Simulation summary

formula  system  method  Sb-Br distance (center to ligand) [Å]  Br-Sb-Br angle [degrees]
gaseous SbBr2  name: antimony dibromide  ωB97X-D3(BJ)  2.469  98